r2SCAN run on molybdenum manganese oxide MoMn2O6 (#162) (remark: without LO-TO splitting) finished: highest optical phonon frequency at Γ = 560 cm⁻¹